Crystal & Symmetry & Case & Method & Result \\
\hline
rhombohedral Sc$_3$In$_3$SnSe$_8$ (scandium indium tin selenide) & R$\bar{3}$m & pressurized to 4 GPa & HSE06 & density of states within about 0.4 eV of the Fermi energy 0.161 states/eV per atom \\
monoclinic La$_6$As$_2$SbBi$_3$ & C2/m & +2% biaxial strain in (010), no Poisson relaxation & r2SCAN & density of states within about 0.4 eV of the Fermi energy 0.133 states/eV per atom; E(ε) − E(0) 10.77 meV per atom; mean in-plane stress (negative in compression) 2.453 GPa \\
tetragonal Sr$_7$Bi$_3$O$_2$ (strontium bismuth oxide) & I4/mmm & - & TM & density of states within about 0.4 eV of the Fermi energy 0.409 states/eV per atom \\
orthorhombic V$_3$Pt$_5$ intermetallic & Cmmm & - & PBEsol & density of states within about 0.4 eV of the Fermi energy 1.071 states/eV per atom; shear modulus (VRH average) 133.8 GPa; VRH-averaged elastic modulus E 344.4 GPa; max. Γ phonon freq. (computed cell) 281.1 1/cm; polycrystalline Poisson's ratio ν (Hill average) 0.287; speed of sound (longitudinal, polycrystalline) 5.197 km/s \\
cubic Zr$_4$Ni$_5$Ag$_3$Sn$_4$ intermetallic & P$\bar{4}$3m & - & HSE06 & density of states within about 0.4 eV of the Fermi energy 0.262 states/eV per atom \\
monoclinic TiMo$_3$SSe$_7$ & Cm & pressurized to 2 GPa & GFN1-xTB (tight binding) & density of states within about 0.4 eV of the Fermi energy 0.465 states/eV per atom \\
rhombohedral SrNi$_4$O$_8$ (strontium nickel oxide) & R$\bar{3}$m & - & WC & density of states within about 0.4 eV of the Fermi energy 0.589 states/eV per atom; spin polarization around the Fermi energy 27.12 %; highest spin magnetic moment among all atomic sites 1.225 μ_B \\
Ti4CoAg8Al3 & P4/mmm & at 8 GPa & HSE06 & density of states within about 0.4 eV of the Fermi energy 0.376 states/eV per atom; spin polarization around the Fermi energy 8.48 %; highest spin magnetic moment among all atomic sites 2.024 μ_B \\
monoclinic TlCuSnTe$_3$ (thallium copper tin telluride) & P2$_1$/m & - & vdW-DF2 & density of states within about 0.4 eV of the Fermi energy 0.267 states/eV per atom \\
trigonal ordered Zr$_{0.75}$Ti$_{0.25}$Sb & P$\bar{3}$m1 & - & PBEsol & density of states within about 0.4 eV of the Fermi energy 0.541 states/eV per atom; max. Γ phonon freq. (computed cell) 257.4 1/cm; energy relative to the P3m1 ordering 2.776 meV per atom \\
Zn4Pd6SnPb & C2/m & - & PBEsol & density of states within about 0.4 eV of the Fermi energy 0.397 states/eV per atom \\
triclinic W$_2$Se$_3$I$_2$Br$_2$ & P1 & - & rev-vdW-DF2 & density of states within about 0.4 eV of the Fermi energy 0.613 states/eV per atom \\